First-principles data

- germanium(IV) sulfide-II, neutral Xe in an interstitial position (Xe_i), supercell of 30 atoms, under germanium-rich conditions: HSE06 (remark: doubtful: it includes the strain energy of another functional's geometry) formation energy E_f 3.85 eV
- C3Ge2Si3 [#6], neutral Si-on-Ge antisite (SiGe) (site 2 of 2), relative to the pure elements, supercell of 32 atoms: PET-OMAD-S (machine-learned potential) formation energy E_f -0.29 eV
- AlIrO4 [#109], neutral N in an interstitial position (N_i), relative to the pure elements, supercell of 48 atoms: HSE06 (remark: doubtful: it includes the strain energy of another functional's geometry) formation energy E_f 5.09 eV
- Na2BeGeAs2 [P3m1], neutral Ge-on-As antisite (next to 3 Ge), 54-atom cell, from the pure elements: PBEsol formation energy E_f 1.13 eV